Relaxed structures from a DFT study of these cases:
- rutile TiO2 with 1 Gd for Ti and 1 Ta for Ti in 16 formula units; lowest arrangement found, stress-free
- anatase TiO2 with 1 Gd for Ti and 1 Ta for Ti in 16 formula units; lowest arrangement found, stress-free
- α-PbO2-type TiO2 with 1 Gd for Ti and 1 Ta for Ti in 16 formula units; lowest arrangement found, stress-free

They can include metastable forms, forms that only their symmetry keeps from distorting, and reference structures, such as a clean host or a free molecule. Many lattices were held, and may come from another functional. Learned potentials proposed many of the starting structures, and made any amorphous part.

A crystal, started in the rutile structure (GdTaTi14O32), loosely relaxed in PBEsol with the lattice free:
{"group": "Cm", "cell": {"a": 11.976, "b": 12.996, "c": 8.925, "beta": 132.07}, "sites": [["Gd", "2a", 0.2475, 0.5, 0.4923], ["O", "2a", 0.0812, 0.5, 0.1615], ["O", "2a", 0.1014, 0, 0.1999], ["O", "2a", 0.1522, 0, 0.8058], ["O", "2a", 0.1537, 0.5, 0.8038], ["O", "2a", 0.3457, 0, 0.1888], ["O", "2a", 0.3472, 0.5, 0.1962], ["O", "2a", 0.3958, 0, 0.7935], ["O", "2a", 0.4158, 0.5, 0.8257], ["O", "4b", 0.0986, 0.2501, 0.695], ["O", "4b", 0.1023, 0.3968, 0.4967], ["O", "4b", 0.1222, 0.3474, 0.9928], ["O", "4b", 0.127, 0.1531, 0.0053], ["O", "4b", 0.1292, 0.099, 0.4981], ["O", "4b", 0.1531, 0.2579, 0.3041], ["O", "4b", 0.3454, 0.2569, 0.6896], ["O", "4b", 0.3709, 0.0989, 0.4984], ["O", "4b", 0.3728, 0.1525, 0.9946], ["O", "4b", 0.3792, 0.3463, 0.0046], ["O", "4b", 0.3974, 0.3963, 0.4993], ["O", "4b", 0.4004, 0.2498, 0.2995], ["Ta", "2a", 0.3748, 0.5, 0.0069], ["Ti", "2a", 0.0063, 0, 0.4982], ["Ti", "2a", 0.1045, 0.5, 0.9742], ["Ti", "2a", 0.1271, 0, 0.9971], ["Ti", "2a", 0.2469, 0, 0.4912], ["Ti", "2a", 0.3691, 0, 0.9915], ["Ti", "2a", 0.4877, 0, 0.4861], ["Ti", "4b", 0.0137, 0.2537, 0.0238], ["Ti", "4b", 0.1325, 0.2513, 0.5161], ["Ti", "4b", 0.2604, 0.247, 0.0222], ["Ti", "4b", 0.3856, 0.2517, 0.5163]]}

A crystal, started in the rutile structure (GdTaTi14O32), loosely relaxed in PBEsol with the lattice free:
{"group": "Cm", "cell": {"a": 11.976, "b": 12.998, "c": 8.918, "beta": 132.03}, "sites": [["Gd", "2a", 0.255, 0.5, 0.4968], ["O", "2a", 0.0891, 0.5, 0.1666], ["O", "2a", 0.1093, 0, 0.2044], ["O", "2a", 0.1613, 0, 0.8116], ["O", "2a", 0.162, 0.5, 0.8094], ["O", "2a", 0.3541, 0, 0.1949], ["O", "2a", 0.3546, 0.5, 0.2022], ["O", "2a", 0.4034, 0, 0.7977], ["O", "2a", 0.4236, 0.5, 0.831], ["O", "4b", 0.1078, 0.2497, 0.701], ["O", "4b", 0.1114, 0.3969, 0.504], ["O", "4b", 0.1272, 0.3475, 0.9928], ["O", "4b", 0.1329, 0.1532, 0.0051], ["O", "4b", 0.1361, 0.0989, 0.5011], ["O", "4b", 0.1618, 0.2588, 0.3112], ["O", "4b", 0.3544, 0.2555, 0.6964], ["O", "4b", 0.3782, 0.099, 0.5021], ["O", "4b", 0.3796, 0.1524, 0.9961], ["O", "4b", 0.385, 0.3463, 0.0065], ["O", "4b", 0.4069, 0.3962, 0.5078], ["O", "4b", 0.4086, 0.2501, 0.3055], ["Ta", "2a", 0.3841, 0.5, 0.0158], ["Ti", "2a", 0.0162, 0, 0.508], ["Ti", "2a", 0.1115, 0.5, 0.9782], ["Ti", "2a", 0.1335, 0, 0.002], ["Ti", "2a", 0.2554, 0, 0.4988], ["Ti", "2a", 0.3781, 0, 0.0012], ["Ti", "2a", 0.497, 0, 0.4949], ["Ti", "4b", 0.1203, 0.2517, 0.4852], ["Ti", "4b", 0.2443, 0.2469, 0.9786], ["Ti", "4b", 0.3731, 0.2517, 0.4847], ["Ti", "4b", 0.4953, 0.247, 0.976]]}

A crystal, started in the rutile structure (1 Gd, 32 O, 1 Ta and 14 Ti atoms), loosely relaxed in PBEsol with the lattice free:
48
Lattice="4.6448 4.6481 5.9857 4.6512 4.6465 -5.9894 -4.608 4.6097 -5.9845" pbc="T T T"
O 0.958 8.371 -10.298
O -1.335 7.823 -8.934
Ti 0.07 9.276 -8.874
O 1.497 10.656 -8.92
Ti -2.228 6.949 -7.53
Ti 2.307 7.018 -7.494
Ti 2.374 11.551 -7.536
O 0.963 8.361 -7.378
Gd 4.434 4.904 -5.937
O 1.589 5.972 -5.942
O -3.032 6.144 -5.939
O 3.358 7.735 -5.943
O -1.317 7.898 -5.935
O 1.435 10.651 -5.931
O 3.189 12.367 -5.94
O -0.802 5.563 -4.464
Ti -2.173 6.995 -4.545
Ti 2.32 7.007 -4.505
O 0.971 8.356 -4.482
O 3.766 10.129 -4.467
Ti 2.372 11.535 -4.525
O 0.924 3.714 -4.425
O 5.617 8.403 -4.426
O 3.654 5.67 -4.059
Ti 0.028 4.617 -3.051
Ti 4.711 9.294 -3.052
O -1.424 3.283 -2.968
O 6.044 10.749 -2.974
O 1.386 6.073 -2.926
O -1.343 7.824 -2.92
O 3.255 7.939 -2.926
O 1.499 10.667 -2.921
O 0.939 8.387 -1.573
O 0.958 3.752 -1.459
Ta 2.299 7.025 -1.48
O 5.575 8.369 -1.46
O -0.883 5.483 -1.414
O 3.742 5.582 -1.391
O 3.845 10.209 -1.418
Ti 4.704 9.27 -0.05
Ti 0.054 4.621 -0.05
Ti 4.64 4.722 0.066
O 1.403 6.095 0.059
O 3.23 7.923 0.059
O 3.743 5.583 1.498
Ti 2.264 7.061 1.576
Ti 4.633 4.701 2.961
O 3.647 5.672 4.167

A crystal, started in the rutile structure (1 Gd, 32 O, 1 Ta and 14 Ti atoms), loosely relaxed in PBEsol with the lattice free:
48
Lattice="4.6128 4.6161 5.9894 4.6131 4.612 -5.9865 -4.6463 4.6455 -5.9863" pbc="T T T"
O 0.893 8.335 -10.513
O 1.44 10.643 -9.007
O -1.358 7.795 -8.948
Ti 0.077 9.188 -8.889
Ti 2.422 7.003 -7.487
O 0.966 8.317 -7.495
Ti 2.275 11.565 -7.545
O 1.43 6.03 -6.058
O 3.268 7.856 -6.054
Ti 0.009 4.758 -5.959
O -3.212 6.069 -5.988
O -1.38 7.791 -6.022
O 1.423 10.64 -5.994
Ti 4.637 4.636 -5.903
Ti 0.012 9.201 -5.9
Ti 2.372 6.954 -4.582
O 0.996 3.764 -4.478
O 3.736 5.486 -4.505
O -0.848 5.599 -4.482
O 0.899 8.336 -4.5
O 5.621 8.353 -4.532
O 3.767 10.207 -4.529
Ta 2.304 11.597 -4.496
O 3.36 7.938 -3.375
O 1.427 6.035 -3.153
O -1.356 3.248 -2.968
Ti 0.078 4.79 -3.001
Ti 4.709 9.288 -2.966
O 6.041 10.636 -2.965
O 1.388 10.675 -3.002
Ti 2.251 2.37 -1.45
O 0.987 3.763 -1.513
O 3.86 5.374 -1.507
O -0.834 5.587 -1.504
Gd 2.556 7.148 -1.514
O 5.449 8.247 -1.519
O 0.784 8.453 -1.501
O 3.663 10.014 -1.51
O 7.82 7.845 -0.056
Ti 0.112 4.761 0.004
O 1.433 6.026 0.131
O 3.354 7.934 0.348
Ti 2.293 2.372 1.489
O 3.74 5.482 1.465
Ti 2.371 6.961 1.567
O 3.197 3.221 3.008
Ti 4.59 4.635 3.077
O 3.725 5.558 4.472

A crystal, started in the rutile structure (GdTaTi14O32), loosely relaxed in PBEsol with the lattice free:
{"group": "Cm", "cell": {"a": 12.006, "b": 13.13, "c": 8.861, "beta": 132.63}, "sites": [["Gd", "2a", 0.472, 0, 0.9469], ["O", "2a", 0.0228, 0, 0.7993], ["O", "2a", 0.046, 0.5, 0.7805], ["O", "2a", 0.2196, 0, 0.1972], ["O", "2a", 0.2315, 0.5, 0.1974], ["O", "2a", 0.2354, 0, 0.7865], ["O", "2a", 0.2812, 0.5, 0.8001], ["O", "2a", 0.4625, 0, 0.195], ["O", "2a", 0.4833, 0.5, 0.1984], ["O", "4b", 0.0009, 0.1483, 0.0001], ["O", "4b", 0.0033, 0.3347, 0.0056], ["O", "4b", 0.0337, 0.2461, 0.31], ["O", "4b", 0.2238, 0.2513, 0.6997], ["O", "4b", 0.2473, 0.4016, 0.4938], ["O", "4b", 0.2559, 0.3472, 0.0086], ["O", "4b", 0.2565, 0.1531, 0.009], ["O", "4b", 0.2645, 0.0956, 0.5286], ["O", "4b", 0.2782, 0.2452, 0.3101], ["O", "4b", 0.4777, 0.2523, 0.7001], ["O", "4b", 0.4923, 0.4009, 0.4883], ["O", "4b", 0.4989, 0.0996, 0.492], ["Ta", "2a", 0.2611, 0.5, 0.0081], ["Ti", "2a", 0.1064, 0.5, 0.4844], ["Ti", "2a", 0.1089, 0, 0.4973], ["Ti", "2a", 0.2511, 0, 0.009], ["Ti", "2a", 0.3597, 0.5, 0.4916], ["Ti", "2a", 0.3607, 0, 0.4902], ["Ti", "2a", 0.4959, 0.5, 0.9822], ["Ti", "4b", 0.1218, 0.2417, 0.0081], ["Ti", "4b", 0.2447, 0.251, 0.5062], ["Ti", "4b", 0.3728, 0.2492, 0.0059], ["Ti", "4b", 0.4937, 0.2494, 0.5045]]}

A crystal, started in the rutile structure (GdTaTi14O32), relaxed in PBEsol with the lattice free:
{"group": "Cm", "cell": {"a": 11.977, "b": 13.149, "c": 8.848, "beta": 132.54}, "sites": [["Gd", "2a", 0.3531, 0.5, 0.9504], ["O", "2a", 0.0987, 0.5, 0.1989], ["O", "2a", 0.1105, 0, 0.1931], ["O", "2a", 0.1127, 0.5, 0.783], ["O", "2a", 0.158, 0, 0.8002], ["O", "2a", 0.34, 0.5, 0.1963], ["O", "2a", 0.3563, 0, 0.1981], ["O", "2a", 0.3998, 0, 0.8009], ["O", "2a", 0.4243, 0.5, 0.7806], ["O", "4b", 0.1005, 0.2482, 0.6976], ["O", "4b", 0.1222, 0.0989, 0.4915], ["O", "4b", 0.1309, 0.1523, 0.0056], ["O", "4b", 0.133, 0.347, 0.0068], ["O", "4b", 0.1396, 0.4052, 0.5248], ["O", "4b", 0.1556, 0.2544, 0.3099], ["O", "4b", 0.3528, 0.2483, 0.6975], ["O", "4b", 0.3717, 0.0996, 0.4913], ["O", "4b", 0.375, 0.4011, 0.4911], ["O", "4b", 0.379, 0.1479, 0.0005], ["O", "4b", 0.3798, 0.3346, 0.0051], ["O", "4b", 0.4099, 0.2457, 0.31], ["Ta", "2a", 0.2454, 0, 0.4894], ["Ti", "2a", 0.125, 0.5, 0.0036], ["Ti", "2a", 0.131, 0, 0.9942], ["Ti", "2a", 0.2457, 0.5, 0.4899], ["Ti", "2a", 0.3706, 0, 0.9917], ["Ti", "2a", 0.4855, 0.5, 0.4826], ["Ti", "2a", 0.4983, 0, 0.493], ["Ti", "4b", 0.1208, 0.2499, 0.5047], ["Ti", "4b", 0.2461, 0.2475, 0.0041], ["Ti", "4b", 0.37, 0.2519, 0.502], ["Ti", "4b", 0.4972, 0.2444, 0.0051]]}

A crystal, started in the rutile structure (GdTaTi14O32), relaxed in r2SCAN+rVV10 with the lattice free:
{"group": "Cm", "cell": {"a": 12.009, "b": 13.121, "c": 8.853, "beta": 132.67}, "sites": [["Gd", "2a", 0.3522, 0.5, 0.9497], ["O", "2a", 0.0976, 0.5, 0.1981], ["O", "2a", 0.11, 0, 0.1934], ["O", "2a", 0.1119, 0.5, 0.7821], ["O", "2a", 0.1569, 0, 0.8001], ["O", "2a", 0.3398, 0.5, 0.1968], ["O", "2a", 0.3556, 0, 0.1982], ["O", "2a", 0.399, 0, 0.8007], ["O", "2a", 0.4233, 0.5, 0.7805], ["O", "4b", 0.0993, 0.248, 0.6971], ["O", "4b", 0.1217, 0.0986, 0.4913], ["O", "4b", 0.1298, 0.1525, 0.0058], ["O", "4b", 0.1323, 0.347, 0.0067], ["O", "4b", 0.1393, 0.4051, 0.525], ["O", "4b", 0.155, 0.2546, 0.3105], ["O", "4b", 0.352, 0.2482, 0.6973], ["O", "4b", 0.3709, 0.0999, 0.4912], ["O", "4b", 0.3741, 0.4012, 0.4904], ["O", "4b", 0.378, 0.148, 0.0003], ["O", "4b", 0.3794, 0.3343, 0.0051], ["O", "4b", 0.4094, 0.2455, 0.3101], ["Ta", "2a", 0.2459, 0, 0.4885], ["Ti", "2a", 0.1243, 0.5, 0.0025], ["Ti", "2a", 0.1302, 0, 0.9934], ["Ti", "2a", 0.2475, 0.5, 0.4893], ["Ti", "2a", 0.3706, 0, 0.9913], ["Ti", "2a", 0.487, 0.5, 0.4823], ["Ti", "2a", 0.4989, 0, 0.4918], ["Ti", "4b", 0.1225, 0.2503, 0.5032], ["Ti", "4b", 0.2486, 0.2469, 0.0049], ["Ti", "4b", 0.374, 0.2519, 0.5052], ["Ti", "4b", 0.4998, 0.2449, 0.0066]]}

A crystal, started in the rutile structure (GdTaTi14O32), relaxed in LDA with the lattice free:
{"group": "Cm", "cell": {"a": 11.878, "b": 13.012, "c": 8.77, "beta": 132.58}, "sites": [["Gd", "2a", 0.3477, 0.5, 0.942], ["O", "2a", 0.0961, 0.5, 0.1978], ["O", "2a", 0.1062, 0, 0.1903], ["O", "2a", 0.1082, 0.5, 0.7802], ["O", "2a", 0.1552, 0, 0.7982], ["O", "2a", 0.3399, 0.5, 0.1946], ["O", "2a", 0.355, 0, 0.1979], ["O", "2a", 0.3979, 0, 0.7997], ["O", "2a", 0.4237, 0.5, 0.7782], ["O", "4b", 0.0989, 0.248, 0.6981], ["O", "4b", 0.1209, 0.0991, 0.492], ["O", "4b", 0.1289, 0.1526, 0.0071], ["O", "4b", 0.1324, 0.3471, 0.0084], ["O", "4b", 0.1408, 0.4051, 0.5287], ["O", "4b", 0.1543, 0.2547, 0.3111], ["O", "4b", 0.352, 0.2481, 0.6979], ["O", "4b", 0.3699, 0.1002, 0.4892], ["O", "4b", 0.3728, 0.401, 0.4884], ["O", "4b", 0.3771, 0.1483, 0.0002], ["O", "4b", 0.3794, 0.335, 0.006], ["O", "4b", 0.4097, 0.2451, 0.3109], ["Ta", "2a", 0.2447, 0, 0.4873], ["Ti", "2a", 0.1248, 0.5, 0.0048], ["Ti", "2a", 0.1308, 0, 0.9952], ["Ti", "2a", 0.2473, 0.5, 0.4893], ["Ti", "2a", 0.3694, 0, 0.9895], ["Ti", "2a", 0.4871, 0.5, 0.4818], ["Ti", "2a", 0.4984, 0, 0.4917], ["Ti", "4b", 0.003, 0.2542, 0.0067], ["Ti", "4b", 0.1269, 0.2505, 0.5063], ["Ti", "4b", 0.2523, 0.2465, 0.0063], ["Ti", "4b", 0.376, 0.2521, 0.5034]]}

A crystal, started in the columbite structure (GdTaTi14O32), loosely relaxed in PBEsol with the lattice free:
{"group": "C2", "cell": {"a": 9.229, "b": 11.058, "c": 9.857, "beta": 90.82}, "sites": [["Gd", "2b", 0, 0.6046, 0.5], ["O", "4c", 0.1109, 0.4409, 0.9217], ["O", "4c", 0.1119, 0.0583, 0.1645], ["O", "4c", 0.112, 0.0558, 0.6684], ["O", "4c", 0.1128, 0.9404, 0.9126], ["O", "4c", 0.1142, 0.9422, 0.4159], ["O", "4c", 0.1159, 0.5627, 0.1636], ["O", "4c", 0.1196, 0.4368, 0.4088], ["O", "4c", 0.1223, 0.311, 0.6657], ["O", "4c", 0.1237, 0.5515, 0.6867], ["O", "4c", 0.1263, 0.8016, 0.656], ["O", "4c", 0.132, 0.194, 0.9207], ["O", "4c", 0.1349, 0.6918, 0.9162], ["O", "4c", 0.1387, 0.1895, 0.4141], ["O", "4c", 0.1401, 0.812, 0.1612], ["O", "4c", 0.1405, 0.311, 0.1654], ["O", "4c", 0.1622, 0.7051, 0.3968], ["Ta", "2b", 0, 0.0875, 0.5], ["Ti", "2a", 0, 0.0876, 0], ["Ti", "2a", 0, 0.5898, 0], ["Ti", "4c", 0.0002, 0.905, 0.2468], ["Ti", "4c", 0.0021, 0.4127, 0.2482], ["Ti", "4c", 0.2453, 0.1641, 0.7591], ["Ti", "4c", 0.2454, 0.341, 0.0026], ["Ti", "4c", 0.2458, 0.3384, 0.5046], ["Ti", "4c", 0.2487, 0.6609, 0.7575]]}

A crystal, started in the columbite structure (GdTaTi14O32), loosely relaxed in PBEsol with the lattice free:
{"group": "C2", "cell": {"a": 9.224, "b": 11.056, "c": 9.861, "beta": 90.86}, "sites": [["Gd", "2a", 0, 0.1037, 0], ["O", "4c", 0.1097, 0.5548, 0.167], ["O", "4c", 0.1107, 0.9404, 0.4217], ["O", "4c", 0.1114, 0.5573, 0.6648], ["O", "4c", 0.1134, 0.4394, 0.4119], ["O", "4c", 0.1148, 0.4404, 0.9154], ["O", "4c", 0.1187, 0.9353, 0.9103], ["O", "4c", 0.1188, 0.0612, 0.6647], ["O", "4c", 0.1237, 0.8081, 0.1686], ["O", "4c", 0.1237, 0.0503, 0.1872], ["O", "4c", 0.1279, 0.3, 0.1541], ["O", "4c", 0.1323, 0.6925, 0.4212], ["O", "4c", 0.1363, 0.6858, 0.9165], ["O", "4c", 0.1372, 0.1926, 0.4136], ["O", "4c", 0.1382, 0.3119, 0.6592], ["O", "4c", 0.1396, 0.8098, 0.6662], ["O", "4c", 0.161, 0.2043, 0.8956], ["Ta", "2b", 0, 0.0896, 0.5], ["Ti", "2a", 0, 0.5847, 0], ["Ti", "2b", 0, 0.5858, 0.5], ["Ti", "4c", 0.0024, 0.4051, 0.7504], ["Ti", "4c", 0.004, 0.9106, 0.7522], ["Ti", "4c", 0.235, 0.6628, 0.254], ["Ti", "4c", 0.2435, 0.6596, 0.7525], ["Ti", "4c", 0.248, 0.8396, 0.5033], ["Ti", "4c", 0.2489, 0.8365, 0.0048]]}

A crystal, started in the columbite structure (1 Gd, 32 O, 1 Ta and 14 Ti atoms), loosely relaxed in PBEsol with the lattice free:
48
Lattice="4.6182 5.5346 -0.0268 4.6044 -5.5231 -0.0298 0.0611 -0.0027 -9.8639" pbc="T T T"
O 8.153 -0.555 -9.62
O 3.496 -0.665 -9.46
O 3.376 2.154 -9.459
O 3.493 -3.331 -9.286
Ti 6.915 -1.707 -8.76
Ti 4.721 -4.531 -8.693
Ti 2.377 -1.834 -8.627
Ti 4.586 0.992 -8.566
O 5.914 -3.411 -7.821
O 1.072 -0.657 -7.816
O 5.68 -0.69 -7.783
O 5.888 2.087 -7.788
O 3.375 3.408 -7.068
O 3.377 -2.104 -6.953
O 3.561 0.634 -6.958
O 8.222 0.65 -7.046
Ti 4.638 -1.002 -6.171
Ti 2.34 1.815 -6.18
Ti 6.965 1.762 -6.192
Ta 4.645 4.548 -6.206
O 1.113 0.625 -5.377
O 5.71 0.655 -5.364
O 5.95 3.416 -5.416
O 5.909 -2.101 -5.321
O 3.413 -3.454 -4.562
O 8.205 -0.672 -4.602
O 3.38 2.127 -4.583
O 3.633 -0.667 -4.546
Ti 4.625 1.002 -3.769
Ti 4.724 -4.518 -3.745
Ti 2.394 -1.799 -3.709
Ti 6.906 -1.744 -3.678
O 5.797 2.21 -3.111
O 5.935 -3.356 -2.911
O 1.189 -0.666 -2.904
O 5.764 -0.546 -2.781
O 8.44 0.531 -2.282
O 3.42 -2.062 -2.139
O 3.593 0.7 -2.08
O 3.391 3.42 -2.077
Gd 6.902 1.613 -1.279
Ti 4.689 4.557 -1.324
Ti 4.55 -0.933 -1.194
Ti 2.358 1.801 -1.232
O 5.843 -2.106 -0.446
O 1.065 0.695 -0.411
O 5.831 3.474 -0.36
O 5.431 0.504 -0.215

A crystal, started in the columbite structure (1 Gd, 32 O, 1 Ta and 14 Ti atoms), loosely relaxed in PBEsol with the lattice free:
48
Lattice="4.6062 5.524 0.0403 4.6194 -5.5349 0.022 -0.0672 -0.0164 -9.8552" pbc="T T T"
O 3.029 -3.308 -9.602
O 8.07 -0.734 -9.474
O 3.492 -0.67 -9.428
O 3.281 2.045 -9.423
Ti 2.154 -1.795 -8.752
Gd 4.614 -4.39 -8.663
Ti 4.502 0.918 -8.618
Ti 6.92 -1.808 -8.487
O 5.788 2.067 -7.753
O 1.056 -0.718 -7.724
O 5.635 -0.664 -7.74
O 6.058 -3.283 -7.552
O 3.377 -2.206 -7.066
O 3.555 0.604 -6.949
O 3.427 3.435 -6.926
O 8.075 0.551 -6.778
Ti 4.583 -1.044 -6.149
Ti 2.359 1.771 -6.073
Ta 6.847 1.809 -6.1
Ti 4.603 4.569 -6.091
O 5.605 0.619 -5.267
O 1.037 0.685 -5.298
O 5.876 3.429 -5.271
O 5.855 -2.078 -5.247
O 3.349 -3.411 -4.506
O 3.535 -0.665 -4.531
O 8.159 -0.662 -4.429
O 3.363 2.129 -4.447
Ti 4.632 -4.546 -3.657
Ti 6.902 -1.77 -3.656
Ti 2.298 -1.753 -3.635
Ti 4.552 0.952 -3.618
O 1.003 -0.651 -2.931
O 5.817 2.123 -2.871
O 5.85 -3.421 -2.827
O 5.638 -0.672 -2.783
O 3.325 -2.079 -2.068
O 3.562 0.636 -2.049
O 8.148 0.674 -2.016
O 3.295 3.428 -2.046
Ti 4.637 -1.051 -1.171
Ti 2.318 1.789 -1.24
Ti 6.82 1.759 -1.244
Ti 4.533 4.56 -1.24
O 1.175 0.539 -0.62
O 5.619 0.59 -0.38
O 5.736 3.422 -0.406
O 5.78 -2.238 -0.241

A crystal, started in the columbite structure (1 Gd, 32 O, 1 Ta and 14 Ti atoms), loosely relaxed in PBEsol with the lattice free:
48
Lattice="4.6236 5.541 0.0299 4.6005 -5.5218 0.0468 -0.0829 0.0152 -9.8533" pbc="T T T"
O 3.278 -3.423 -9.464
O 3.478 -0.656 -9.439
O 8.144 -0.587 -9.422
O 3.263 2.142 -9.443
Ti 2.127 -1.739 -8.672
Ti 6.936 -1.723 -8.596
Ti 4.552 1.023 -8.635
Ti 4.537 -4.473 -8.549
O 5.734 -0.501 -8.002
O 0.96 -0.574 -7.802
O 5.705 2.155 -7.785
O 5.718 -3.264 -7.628
O 3.056 -2.22 -7.157
O 3.486 0.747 -7.045
O 3.314 3.509 -6.977
O 8.124 0.7 -6.929
Gd 4.617 -1.133 -6.21
Ti 6.864 1.864 -6.186
Ti 2.284 1.825 -6.147
Ti 4.585 4.589 -6.111
O 1.042 0.668 -5.337
O 5.848 3.485 -5.274
O 5.704 0.711 -5.241
O 6.057 -2.234 -5.084
O 3.4 -3.317 -4.609
O 3.447 2.134 -4.506
O 8.188 -0.585 -4.448
O 3.481 -0.56 -4.344
Ti 4.618 -4.46 -3.686
Ti 2.288 -1.768 -3.662
Ti 6.99 -1.76 -3.589
Ta 4.636 0.971 -3.612
O 1.051 -0.624 -2.863
O 5.889 -3.432 -2.771
O 5.674 -0.654 -2.804
O 5.933 2.145 -2.817
O 3.379 -2.09 -2.047
O 3.569 0.67 -1.971
O 8.199 0.694 -2.042
O 3.427 3.414 -2.026
Ti 2.277 1.814 -1.173
Ti 6.962 1.793 -1.154
Ti 4.634 4.592 -1.241
Ti 4.598 -1.009 -1.144
O 5.891 -2.102 -0.362
O 1.069 0.674 -0.356
O 5.662 0.691 -0.446
O 5.868 3.426 -0.421

A crystal, started in the columbite structure (1 Gd, 32 O, 1 Ta and 14 Ti atoms), relaxed in PBEsol with the lattice free:
48
Lattice="4.6132 5.5293 0.0388 4.602 -5.52 0.0416 -0.0868 0.0025 -9.8605" pbc="T T T"
O 3.214 2.081 -9.505
O 3.22 -3.429 -9.425
O 8.043 -0.686 -9.406
O 3.493 -0.622 -9.433
Ti 4.504 -4.557 -8.615
Ti 2.264 -1.776 -8.62
Ti 6.731 -1.781 -8.64
Ta 4.506 1.046 -8.542
O 1.071 -0.568 -7.999
O 5.659 -3.427 -7.757
O 5.539 -0.601 -7.759
O 5.722 2.224 -7.617
O 3.085 3.228 -7.204
O 8.05 0.703 -6.989
O 3.29 -2.071 -6.95
O 3.455 0.626 -6.937
Ti 2.147 1.832 -6.164
Ti 4.527 -0.987 -6.068
Gd 4.551 4.364 -6.138
Ti 6.957 1.789 -5.977
O 5.831 -2.079 -5.286
O 5.624 0.65 -5.278
O 1.044 0.687 -5.249
O 6.055 3.275 -5.08
O 3.388 2.206 -4.606
O 3.434 -3.437 -4.458
O 3.553 -0.622 -4.468
O 8.031 -0.56 -4.262
Ti 4.599 1.044 -3.679
Ti 4.595 -4.596 -3.606
Ti 2.33 -1.787 -3.601
Ti 6.887 -1.785 -3.601
O 5.857 -3.43 -2.821
O 1.035 -0.69 -2.827
O 5.616 -0.641 -2.808
O 5.864 2.074 -2.762
O 3.546 0.653 -2.069
O 3.362 -2.141 -1.977
O 3.337 3.406 -2.042
O 8.165 0.656 -1.926
Ti 2.243 1.75 -1.277
Ti 4.604 -0.966 -1.235
Ti 6.941 1.791 -1.161
Ti 4.593 4.503 -1.166
O 1.014 0.647 -0.457
O 5.804 -2.131 -0.401
O 5.657 0.651 -0.307
O 5.845 3.401 -0.324

A crystal, started in the columbite structure (1 Gd, 32 O, 1 Ta and 14 Ti atoms), loosely relaxed in r2SCAN+rVV10 with the lattice free:
48
Lattice="4.6103 5.5284 0.0393 4.6019 -5.5214 0.0404 -0.0859 0.001 -9.8735" pbc="T T T"
O 3.217 2.079 -9.521
O 3.224 -3.428 -9.438
O 8.039 -0.688 -9.42
O 3.49 -0.621 -9.448
Ti 6.726 -1.784 -8.652
Ti 4.502 -4.563 -8.628
Ti 2.263 -1.774 -8.632
Ta 4.504 1.047 -8.554
O 1.077 -0.568 -8.002
O 5.651 -3.426 -7.768
O 5.54 -0.6 -7.769
O 5.716 2.224 -7.627
O 3.084 3.22 -7.221
O 3.291 -2.077 -6.958
O 3.453 0.623 -6.952
O 8.042 0.694 -7
Ti 2.142 1.828 -6.174
Ti 4.527 -0.985 -6.077
Gd 4.547 4.349 -6.142
Ti 6.961 1.787 -5.987
O 5.829 -2.083 -5.295
O 5.625 0.647 -5.284
O 1.05 0.682 -5.254
O 6.052 3.267 -5.078
O 3.392 2.212 -4.617
O 3.443 -3.433 -4.468
O 3.552 -0.618 -4.476
O 8.024 -0.556 -4.271
Ti 4.598 1.045 -3.686
Ti 4.595 -4.597 -3.613
Ti 2.331 -1.787 -3.606
Ti 6.884 -1.783 -3.605
O 5.854 -3.428 -2.825
O 1.039 -0.687 -2.829
O 5.618 -0.639 -2.807
O 5.862 2.076 -2.762
O 3.541 0.648 -2.075
O 3.365 -2.145 -1.982
O 3.338 3.4 -2.046
O 8.159 0.651 -1.93
Ti 2.242 1.747 -1.279
Ti 4.603 -0.968 -1.235
Ti 6.939 1.786 -1.162
Ti 4.591 4.5 -1.167
O 1.017 0.643 -0.455
O 5.798 -2.136 -0.4
O 5.657 0.646 -0.304
O 5.839 3.394 -0.321

A crystal, started in the columbite structure (1 Gd, 32 O, 1 Ta and 14 Ti atoms), loosely relaxed in LDA with the lattice free:
48
Lattice="4.5916 5.4416 0.0431 4.562 -5.4174 0.0874 -0.1406 0.0394 -9.779" pbc="T T T"
O 3.095 2.1 -9.554
O 3.146 -3.319 -9.3
O 7.915 -0.612 -9.274
O 3.406 -0.507 -9.283
Ti 6.594 -1.728 -8.561
Ti 4.405 -4.457 -8.472
Ti 2.219 -1.71 -8.497
Ta 4.319 1.222 -8.37
O 1.002 -0.525 -7.889
O 5.472 -0.523 -7.673
O 5.566 -3.298 -7.631
O 5.714 2.225 -7.48
O 3.241 2.924 -7.364
O 3.257 -2.042 -6.861
O 7.958 0.661 -6.868
O 3.384 0.547 -6.813
Ti 2.077 1.778 -6.098
Gd 4.434 4.211 -6.083
Ti 4.495 -0.954 -6.019
Ti 6.901 1.8 -5.887
O 5.87 -1.999 -5.272
O 1.006 0.642 -5.218
O 5.577 0.663 -5.206
O 6.002 3.273 -4.997
O 3.368 2.204 -4.609
O 3.406 -3.32 -4.384
O 3.549 -0.591 -4.406
O 7.956 -0.502 -4.183
Ti 4.569 1.065 -3.636
Ti 4.509 -4.521 -3.526
Ti 2.327 -1.726 -3.538
Ti 6.809 -1.725 -3.514
O 5.779 -3.319 -2.8
O 1.017 -0.642 -2.774
O 5.567 -0.576 -2.736
O 5.823 2.08 -2.7
O 3.495 0.651 -2.062
O 3.302 3.361 -2.055
O 3.318 -2.061 -1.896
O 8.09 0.665 -1.856
Ti 2.171 1.725 -1.303
Ti 4.525 -0.864 -1.166
Ti 6.849 1.785 -1.08
Ti 4.552 4.438 -1.141
O 5.748 -2.055 -0.362
O 0.974 0.632 -0.44
O 5.801 3.363 -0.255
O 5.558 0.721 -0.228
